Calculated properties

1. Ti3TeS8 (R-3m): r2SCAN+rVV10 mean Bader charge (Ti) 1.87 e, mean Bader charge (Te) 1.39 e, mean Bader charge (S) -0.87 e
2. Bi1 Cs3 S9 U2 (P-3m1): r2SCAN+rVV10 electron density of states mass 27 m_e, effective density of conduction states at 300 K 3.5e+21 per cm³, distance to the next conduction band 0.00 eV, hole mass 0.74 m_e, hole density of states mass 3.5 m_e, effective density of valence states at 300 K 1.6e+20 per cm³
3. Mg3 Rh4 W1 (P4/mmm): r2SCAN states at Fermi level with spin-orbit coupling 0.54 per eV per atom, cohesive energy with spin-orbit coupling 4.59 eV/atom
4. CeCm3(PO4)4 (Cm): r2SCAN+U sizes of spin moments (with spin-orbit coupling, Ce) 0.94 μB, sizes of spin moments (with spin-orbit coupling, Cm) 6.30 μB, net spin moment (with spin-orbit coupling) 5.85 μB per formula unit
5. Ba1 P2 (Pc): r2SCAN+rVV10 shifted to the HSE06 gap refractive index at 589 nm (nearly perpendicular to the bc plane) 3.34, refractive index at 589 nm (along b) 3.76, refractive index at 589 nm (at 4° from c) 3.81
6. Al2 Au2 Cu1 (Pmmn): r2SCAN electrons per atom (filled shells, Cu 3d) 9.8, band centre from the Fermi level (filled shells, Cu 3d) -2.62 eV, electrons per atom (filled shells, Au 5d) 9.6, band centre from the Fermi level (filled shells, Au 5d) -5.77 eV, electrons per atom (filled shells, Al 3p) 2.3, band centre from the Fermi level (filled shells, Al 3p) -3.91 eV
7. Co1 Ga5 V1 (P4/mmm): r2SCAN field gradient Vzz (Co) 1.31 ×10²¹ V/m², field gradient's asymmetry (Co) 0.00, quadrupole coupling size (Co) 13.3 MHz, highest NQR line (Co) 2.85 MHz
8. Co1 Cr1 Rh6 (P4/mmm): r2SCAN resistivity times mean free path along worst axis 7.11 ×10⁻¹⁶ Ω m²
9. P1 Rb2 Sb1 Yb2 (P4mm): r2SCAN+rVV10 electrons per atom (filled shells, Rb 4p) 6.0, band centre from the valence band top (filled shells, Rb 4p) -13.34 eV, electrons per atom (filled shells, Yb 5d) 1.6, electrons per atom (filled shells, Yb 4f) 13.9, band centre from the valence band top (filled shells, Yb 4f) -0.08 eV, electrons per atom (filled shells, Sb 5s) 1.5
10. Ca4 Ge3 In1 (Pmm2): r2SCAN elastic constant (C44) 26.6 GPa, elastic constant (C55) 36.8 GPa, elastic constant (C66) 42.4 GPa
11. calcium hexafluoroplatinate(IV) (CaPtF₆) (P-31c): r2SCAN mean Bader charge (Ca) 1.72 e, mean Bader charge (Pt) 2.07 e, mean Bader charge (F) -0.63 e
12. Cs2 F5 Mg1 Rb1 (Immm): r2SCAN electrons per atom (filled shells, Cs 5p) 5.9, band centre from the valence band top (filled shells, Cs 5p) -5.24 eV, electrons per atom (filled shells, Rb 4p) 6.0, band centre from the valence band top (filled shells, Rb 4p) -7.33 eV, electrons per atom (filled shells, F 2p) 5.8, band centre from the valence band top (filled shells, F 2p) -0.76 eV
13. Ra1 S2 Sn1 (P2₁/c): r2SCAN+rVV10 mean Bader basin volume (Ra) 30.9 Å³, mean Bader basin volume (Sn) 27.9 Å³, mean Bader basin volume (S) 31.8 Å³
14. Ni6 Pt1 Rh5 (Immm): r2SCAN with spin–orbit coupling magnetic anisotropy constant 3.11 MJ/m³, magnetic anisotropy energy 0.27 meV per magnetic atom, magnetic anisotropy field 9.6 T, magnetic hardness parameter 2.42, bound on the energy product 132 kJ/m³, spin magnetisation 0.82 T
15. F8 Mn1 Y2 (C2/m): r2SCAN+U mean Bader basin volume (Y) 11.4 Å³, mean Bader basin volume (Mn) 10.6 Å³, mean Bader basin volume (F) 12.0 Å³
16. Cr1 Zr5 (C2/m): r2SCAN electrons per atom (filled shells, Zr 4d) 3.1, band centre from the Fermi level (filled shells, Zr 4d) -1.43 eV, electrons per atom (filled shells, Cr 3d) 4.8, band centre from the Fermi level (filled shells, Cr 3d) -2.36 eV